DFT results

Compound & Space group & System & Method & Volume [Å³ per atom] \\
\hline
CoNi & P4/nmm & periodic 2/2 multilayer & MACE-MPA-0 (machine-learned potential) & 10.9 \\
MoPdCoNiGe2 & P4mm & 1 + 1 superlattice & r2SCAN & 13.5 \\
Ti2TaNbC3 & P21/m & periodic 2/2 multilayer & PBEsol & 11.7 \\
SrSbO2Br & P21/m & - & PBEsol & 21.9 \\